Calculated properties

r2SCAN+rVV10 run on Na2TiCl6 (R-3) finished: volume per atom = 24 Å³/atom